Computed values

bare W(110) slab, reaction MoCl5 → MoCl4* + Cl* at a full inhibitor layer of C6H6 (bound by C6H6 → C6H5* + ½ H2; 2.7 per nm²), less one molecule per cell,, lateral cell area 1.48 nm², under 10 Pa of gas / transition-state theory on r2SCAN+rVV10 (remark: not checked against measurements; from a constrained structure, not a true saddle; the product can fall back, so it assumes a further step that takes 1 s; with estimated vibrations) / lg(r_net / s⁻¹) per site, competing pathways excluded, T = 250 °C: -0.1 / lg(r_net / s⁻¹) per site, competing pathways excluded, T = 400 °C: 0.2 / lg(r_net / s⁻¹) per site, competing pathways excluded, T = 550 °C: 0.3
epsilon-Au₃In, cell chosen so that a < b / RPBE (remark: not checked against measurements) / EPC constant λ: 0.680 / transport electron-phonon coupling constant λtr along a: 0.728 / transport electron-phonon coupling constant λtr along b: 0.771 / transport electron-phonon coupling constant λtr along c: 0.698 / ω_log: 4.97 meV
gas-phase ion-pair formation e⁻ + ZnMe2(SMe2) → ZnMe(SMe2)⁺ + CH3⁻ + e⁻ / ωB97M-V//ωB97X-D3(BJ) (remark: not checked against measurements) / thermodynamic energy threshold E_thr at 0 K: 8.10 eV
CF on the (101) face of low-cristobalite SiO₂ bearing 4.9 single silanol groups per nm², molecular adsorption, coverage 0.61 nm⁻² / r2SCAN+rVV10 (remark: at best metastable, as a reacted form is lower in r2SCAN+rVV10) / shortest bond from adsorbate C to surface O: 2.02 Å / largest adsorption-induced change in C-F bond length: 0.017 Å
hcp Co (P63/mmc), Ag migration by the vacancy mechanism, path: the lowest for long-range travel within one plane, on Co's site, paired with a vacancy of Co / PBEsol (remark: a rival form or path lies close; the same calculation in RPBE missed its lab check) / ΔP_min, lowest principal value of the transition-state elastic dipole tensor less the orientational average of the ground-state one (P > 0 for expansion): -2.1 eV / intermediate principal value of the saddle-point elastic dipole tensor relative to the orientation-averaged ground state (positive = expansive): 3.6 eV / largest principal value of the saddle-point elastic dipole tensor relative to the orientationally averaged ground-state dipole tensor (positive for lattice expansion): 6.2 eV
AlH₂(N(CH₃)₃)(ads) → AlH₂(ads) + N(CH₃)₃(ads) on CoAl(110) (Al/Co-terminated) / RPBE//rev-vdW-DF2 (remark: this method puts whole depositions too far uphill) / energy change of the surface reaction, each species adsorbed on its own: 0.33 eV
polar o-phase (Pca21) ZrO₂ containing uncompensated O vacancies at a site concentration of 6.25%, mechanically free, Zr₃₂O₆₀ cell, monodomain, long axis as 1, polarization as 3, sign of P taken from the fluorite reference / r2SCAN+rVV10 (remark: not checked against measurements) / elastic tensor component C11: 360 GPa / elastic tensor component C22: 353 GPa / elastic tensor component C33: 290 GPa / elastic tensor component C23: 108 GPa / elastic tensor component C13: 105 GPa / elastic tensor component C12: 150 GPa
Ti5Si3 (P63/mcm), interstitial W / PBEsol on r2SCAN geometries (remark: not checked against measurements; it pushes an atom of Si off its site) / W defect formation energy (reference: elemental bulk W): 2.86 eV
gas-phase dissociative ionization e⁻ + InMe(SiH3) → In(SiH3)⁺ + CH3 + 2 e⁻ / r2SCAN-D4//ωB97X-D3(BJ) (remark: not checked against measurements) / thermodynamic energy threshold E_thr at 0 K: 8.32 eV
amorphous Ta2O5, one N2 molecule, at one cell's bottleneck, in a ring of 6 Ta and 6 O atoms, centred 1.48 Å from the nearest atom of the undisturbed glass, closest contact N to O 2.38 Å / PBE0-D3(BJ) on r2SCAN+rVV10 geometries (remark: not checked against measurements; a learned potential made the glass; bonds of the glass change; a lower path may be missing) / permeation energy barrier ΔE_perm (top of the easiest pathway through the glass, with the free gas as zero): 2.70 eV / migration energy Em (deepest site to the peak of the lowest-barrier path across the glass): 2.48 eV
Si (elemental silicon), Sc at an interstitial site (Scᵢ), spin magnetic moments of 0 and 1 μB in charge states +3 and +2, respectively / HSE06 (remark: such barriers missed their lab check, and real ones can be far lower) / classical thermal barrier for hole capture from the 1D configuration-coordinate model, starting charge state +2: 0.01 eV / Marcus hole-capture barrier, q = +2: 0.01 eV
wurtzite Al0.75Sc0.25N with B on 12.5% of the cation sites, stress-free, one quasi-random Al30Sc12B6N48 cell, uniform polarization reversal through the layered hexagonal structure / LDA (remark: the same calculation in r2SCAN+rVV10 missed its lab check; real films switch at far lower fields) / ideal coercive field from the steepest point of the switching energy profile, forward: 15.1 MV/cm / homogeneous-switching coercive field from the path's steepest slope, backward: 15.3 MV/cm
Ge (germanium), substitutional Rh dopant (Rh(Ge)), spin magnetic moments of 0 and 1 μB in charge states +1 and 0, respectively / HISS (remark: the carrier changes its orbital on the way; from an extrapolated curve; such barriers missed their lab check, and real ones can be far lower) / ΔEb for electron capture, q = +1 (classical, from potential energy curves along the configuration coordinate): 0.62 eV / classical thermal barrier for hole capture from the 1D configuration-coordinate model, starting charge state 0: 0.07 eV
Al3Sc (Pm-3m), free-standing 0.93 nm diameter [111] nanowire, 28 atoms per repeat, as Al21Sc7 / r2SCAN (remark: this method missed its lab check on elements' work functions; magnetic here, unlike the bulk, perhaps spuriously) / electron work function: 3.80 eV
cyclo-C(CH₂CH₃)CH₂CH₂CH₂CH₂ adsorption structure on Rh(111) / rev-vdW-DF2 (remark: this method missed its lab check) / reaction energy of formation from gaseous CH₄ and gaseous H₂: 4.45 eV
Ti-for-Si substitution at the (101) twin interface in TiSi₂ with the C54 structure, one antisite atom per 0.80 nm², with a the shortest axis and c the longest / PBEsol (remark: not checked against measurements) / E_seg(free surface) − E_seg(interface) per antisite atom in the Rice-Wang model, with E_seg negative if bound and the most stable site on either fracture surface: -0.85 eV
amorphous InGaZnO4, O atom (bonded to 1 In and 2 Ga; 2.88 Å from the defect) at an O vacancy holding two H (charge 0; as two H on metals; the missing O was bonded to 3 In and 1 Ga; nearest metals Ga at 1.7 Å, In at 2.1 Å, In at 2.3 Å, In at 2.6 Å and Zn at 3.4 Å) / HSE06 on r2SCAN geometries (remark: such values missed their lab check; a learned potential made the glass) / nuclear quadrupole coupling constant C_Q of ¹⁷O: 4.67 MHz
gas-phase reaction Cu(acac)2 → Cu(acac) + acac, acac: acetylacetonate / a collision-limit estimate on PBE0-D3(BJ) with Lindemann falloff (remark: not checked against measurements) / upper-limit log10 k (k in s⁻¹) at 300 °C with 100 Pa of N₂ as bath gas: -7.2
gas-phase ion-pair formation e⁻ + SbEt → Sb⁻ + C2H5⁺ + e⁻ / PBE0-D3(BJ)//ωB97X-D3(BJ) (remark: not checked against measurements) / thermodynamic energy threshold E_thr at 0 K: 9.04 eV
SnO₂ (P42/mnm) doped on the Sn site at an atomic ratio Ta/(Ta+Sn) of 4.17% (1.1×10²¹ cm⁻³), periodic dopants in the neutral charge state, lattice vectors of the r2SCAN-relaxed undoped host, spin-orbit effects omitted / TASK on r2SCAN geometries (remark: not checked against measurements) / computed undoped band-gap energy Eg0: 2.653 eV
bare anatase TiO2(101), ordered monolayer of the phosphonic acid C4H11O3P (R-PO(OH)2 → RPO3H* + H*, R = butyl, H* on a surface anion), 3.45 molecules per nm², 2 per cell / rev-vdW-DF2 (remark: this kind of calculation missed its lab check; such tilts were far too large) / average angle between the molecular tails and the surface normal: 55.5 °
non-crystalline SiO₂ with 1 mol of OH per 6 mol of Si (simulation cell Si₃₆O₇₅H₆), one CO molecule / r2SCAN+rVV10 (remark: not checked against measurements; the glass is a bond-switching model; in some cells one of the path's saddles is unconfirmed, so the barrier may be too low, or what the saddle joins is unconfirmed, or the top is approximate, as no saddle converged) / median permeation activation energy EP (5 cells, maximum along the most favorable pathway through the glass, measured from the free gas): 0.59 eV / permeation activation energy EP including zero-point energy (highest point of the easiest path across the glass, gas-phase reference, 5-cell median): 0.63 eV / median diffusion activation energy ED (5 cells, maximum along the most favourable pathway through the glass, measured from the most stable site): 0.93 eV / diffusion barrier including zero-point energy, from the lowest-energy site to the top of the easiest path through the glass (median over 5 cells): 0.93 eV
bare β-Si3N4(0001), surface Si atom (bonded to 3 N, and to N of the adsorbate; 0.1 Å below the adsorbate-free surface's top heavy atom) beside the adsorbed product of the step Hf(NEtMe)4 → Hf(NEtMe)3* + NEtMe*, coverage 0.67 per nm² / PBEsol ΔSCF on r2SCAN+rVV10 geometries (remark: its lab check passed, but had no case like this; the surface is metastable, as it has a lower form; the product may have lower forms) / Si 2p3/2 core-electron binding energy (CEBE) from the adsorbate-free substrate's vacuum level on a scale anchored to one measured line: 106.14 eV / ΔEB(Si 2p3/2) relative to the substrate line: -0.59 eV
otherwise clean Si(001)-(2×1) with all first-layer atoms being Ge, reaction SnH2* → Sn* + H2(g) (elimination from an adsorbed fragment; the group's H leaves with one of its own H atoms) bridging the two atoms of one dimer (Ge and Ge), 2.36 nm² supercell / rev-vdW-DF2//r2SCAN+rVV10 (remark: not checked against measurements; the surface rearranged as it relaxed) / overall reaction energy, products separated: -0.35 eV / E_rxn, adsorbed final state, no desorption: -0.42 eV / desorption energy of the gaseous product: 0.08 eV
a-InGaZnO (In:Ga:Zn = 3:1:2), O atom (bonded to 3 In and 1 Ga; 3.38 Å from the defect) at an O vacancy holding one H (charge -1; as H on metal; the missing O was bonded to 2 In, 1 Ga and 1 Zn; nearest metals Zn at 1.9 Å, Ga at 2.0 Å, In at 2.1 Å, In at 2.4 Å and Ga at 3.4 Å) / r2SCAN (remark: such values missed their lab check; a learned potential made the glass; it may ionize in a larger cell; metals trap two of the electrons, and in HSE06 such forms are almost never as stable as charge +1) / nuclear quadrupole coupling constant C_Q of ¹⁷O: -2.96 MHz / EFG tensor asymmetry: 0.63
isolated neutral B–Bi atom pair, lowest electronic state found, relative to the separated-atom limit / scalar-relativistic r2SCAN (remark: not checked against measurements; lacks spin-orbit coupling, which matters here) / E_int at R = 1.4 Å: 8.624 eV / E_int at R = 1.5 Å: 4.516 eV / E_int at R = 1.6 Å: 1.840 eV / E_int at R = 1.8 Å: -0.882 eV / E_int at R = 2 Å: -2.110 eV
a free-standing (001) film of 6 cation layers cut from tetragonal (P42/nmc) HfO2, indexed on a 3.6 × 3.6 × 5.2 Å cell, with 1 HCl taken up on each face per 25 Å² cell / r2SCAN+rVV10 (remark: not checked against measurements; the film left that phase as it relaxed, and what it became depends on the search; sensitive to the arrangement of H) / cation layer 1–2 spacing (numbering from the higher-E_vac side): 2.654 Å / cation layer 2–3 spacing (numbering from the higher-E_vac side): 2.648 Å / cation layer 3–4 spacing (numbering from the higher-E_vac side): 2.645 Å / cation layer 4–5 spacing (numbering from the higher-E_vac side): 2.645 Å / cation layer 5–6 spacing (numbering from the higher-E_vac side): 2.623 Å
zinc-blende SiC (3C, F-43m) with 3.7% As substitution on the C sublattice (1.8×10²¹ dopants/cm³), periodic dopants in the neutral charge state, lattice vectors of the r2SCAN-relaxed undoped host, spin-orbit effects omitted / LAK on r2SCAN geometries (remark: not checked against measurements) / Fermi level position above the CBM: 0.653 eV
the reaction MoO2Br2(g) + 3 H2(g) → Mo(s) + 2 HBr(g) + 2 H2O(g) / rev-vdW-DF2 (remark: this method missed its lab check, putting depositions too far uphill) / ZPE-uncorrected reaction energy (electronic energies only): 0.63 eV / Gibbs reaction energy at 200 °C, all gases at 1 bar each: 0.82 eV / Gibbs reaction energy at 300 °C, all gases at 1 bar each: 0.78 eV / Gibbs reaction energy at 400 °C, all gases at 1 bar each: 0.76 eV
C (Fd-3m), Ge on C's site, neutral / r2SCAN + T-matrix and Boltzmann transport (remark: this method missed its lab check) / defect concentration for a 10% reduction in lattice thermal conductivity at 300 K: 1.4e+18 per cm³ / defect concentration for a 50% reduction in lattice thermal conductivity at 300 K: 2.2e+19 per cm³
monoclinic zirconium(IV) oxide, Cuᵢ migration, path: the lowest for long-range travel, charge +2 / r2SCAN (remark: a rival form or path lies close; the supercell may bias an open shell's anisotropy; not checked against measurements) / biaxial strain sensitivity of the activation energy for migration, (001) plane, tension positive: -94 meV/% / strain derivative of the migration barrier for uniaxial stress along [100] (tensile strain positive): 43 meV/%
FeB-type hafnium monosilicide (Pnma, #62) / RPBE (remark: not checked against measurements) / aa component of the squared intraband plasma frequency, (ħω_p,aa)²: 7.80 eV² / square of the intraband plasma energy along the b axis: 8.61 eV² / ħ²ω_p² (Drude, E ∥ c): 7.62 eV²